{"compound": "tetragonal WSi2", "space_group": "I4/mmm", "system": "(001) surface, 3.9 Å film", "method": "PBEsol", "calculated bandgap [eV]": 0.00, "experiment": "WSi2 (hexagonal, P6222): band gap = 0.4 eV (film, resistivity vs temperature)"}
{"compound": "rhombohedral Cl1 K4 P1", "space_group": "R-3m", "method": "PBEsol", "remark": "doubtful", "D(E) averaged from about 0.4 eV below to about 0.4 eV above EF [states/eV per atom]": 0.159}
{"compound": "trigonal Br8 Ta3", "space_group": "P-3m1", "method": "PBE+D3(BJ)", "calculated bandgap [eV]": 0.00}
{"compound": "rock salt PbTe", "method": "r2SCAN+rVV10", "maximum zone-centre phonon frequency ω_max of the modelled cell [1/cm]": 77.93}
{"compound": "SnGeSb4Te8", "space_group": "R-3m", "method": "optB88-vdW", "bulk modulus B0 [GPa]": 32}
{"compound": "cubic Te1 Zn1(110) slab", "space_group": "F-43m", "system": "17.2 Å film", "method": "RPBE", "electron affinity (EA) [eV]": 3.20, "experiment": "Te1 Zn1 (cubic, F-43m): electron affinity = 3.5 eV"}
{"compound": "anatase HfO2(001) slab", "system": "7.9 Å film", "method": "PBE", "surface formation energy [J/m2]": 1.22}
{"compound": "YZnSiN3", "space_group": "Cc", "method": "PBEsol", "enthalpy of formation [eV atom⁻¹]": -1.15}
{"compound": "trigonal Pt1 S3 Se1 Sn1", "space_group": "P3m1", "system": "arsenic on the selenium site, under -0.8% of biaxial strain in the (0001) plane (on the ordered crystal's own axes), 1 in 4", "method": "HSE06", "remark": "doubtful", "calculated largest eigenvalue gap in the neighborhood of the Fermi level [eV]": 0.705, "net spin magnetic moment per cell [Bohr magnetons]": 0.000, "maximum local spin moment [Bohr magnetons]": 0.000}
{"compound": "Bi2AlRuO6", "space_group": "R-3", "method": "r²SCAN", "net magnetic moment μ [Bohr magnetons per atom]": 0.10}
{"compound": "monoclinic Al2 Ni3 Sb2(010) slab", "space_group": "Cm", "system": "3.9 Å film", "method": "PET-OMat-S (machine-learned potential)", "surface formation energy [J/m2]": 1.10}
{"compound": "wurtzite ZnS", "space_group": "P63mc", "method": "PBEsol", "cell length a [angstrom]": 3.783, "c-axis length [angstrom]": 6.212, "ρ [g/cm3]": 4.203, "average nearest-neighbor distance ⟨dNN⟩ [angstrom]": 2.320, "minimum interatomic distance [angstrom]": 2.320, "experiment": "a = 3.82, c = 6.26 Å (wurtzite 2H, synthetic), density = 4.09 g/cm³ (wurtzite 2H, X-ray density)"}